Computed values

Formula, Symmetry, Case, Theory, Remark, Substitution energy [eV]
Mg2C3, P2_1/c, "F_C center (2-fold site), 1 in every 18 substituted", PBEsol, -, 3.97
ordered Sn0.25Si0.25Ge0.5, P-4m2, "B_Si center (site 2 of 2), 1 in every 6 substituted", r²SCAN+SOC, doubtful: it includes the strain energy of another functional's geometry, 1.17